Computed values

HfAl4C4 (space group P63mc), temperature: 300 by scattering in proportion to the density of states in r2SCAN with spin-orbit coupling -> undoped Seebeck coefficient at 300 K (scattering rate proportional to the DOS) -357 uV/K